Simulation summary

compound; case; functional; remark; stiffness matrix element C11 [GPa]; stiffness matrix element C12 [GPa]; stiffness matrix element C13 [GPa]; stiffness matrix element C33 [GPa]; stiffness matrix element C44 [GPa]
wurtzite Al0.67Sc0.33N alloyed with Ca and Si at 2.08% and 2.08% of the cation sites, respectively; stress-free, one quasi-random Al30Sc16SiCaN48 cell, single domain; r2SCAN+rVV10; not checked against measurements; 303; 147; 133; 207; 99